Computed values

Crystal & Symmetry & Case & Theory & Remark & Result \\
\hline
MgZn3S4 & Pmn21 & (100) surface, 3.8 Å film & PBEsol & - & specific surface energy 0.43 J/m² \\
SiO2 & No. 82 & (110)-oriented surface, 18.5 Å thin film & LDA & - & mean distance to the closest neighbouring atom 1.605 Å; vertical distance between the film's topmost and bottommost nuclei 17.27 Å; closest atom–atom distance 1.522 Å \\
Sn2SiGe3 & No. 156 & (11-20)-oriented surface, 8.4 Å thick hydrogen-passivated film & LDA & doubtful: it includes the strain energy of another functional's geometry & E_surf with the bulk solid and H2 molecules as reference states 0.171 J/m² \\
HfRu & - & (110) film, approx. thickness 9 Å, Zr instead of the outermost Hf & PBE & - & WF 4.25 eV \\